Calculated properties

Compound, System, Theory, Remark, Result
initially bare (100) surface of TiN after replacing 2.8 N per nm² with 3 F each, 0.71 nm² slab cell, r2SCAN+rVV10, "a rebuilt layer, which a real surface needn't reach", mean net atomic charge (Bader) of added F with 2 Ti neighbours -0.75 e; average F-Ti distance for added F with 2 bonded Ti neighbors 2.014 Å
"initially adsorbate-free anatase TiO2(101) with 3.4 × 10¹⁴ O atoms/cm² replaced, 2 F for each O", 1.16 nm² slab cell, r2SCAN+rVV10, -, mean net atomic charge (Bader) of added F with 1 Ti neighbours -0.58 e; average F-Ti distance for added F with 1 bonded Ti neighbors 1.752 Å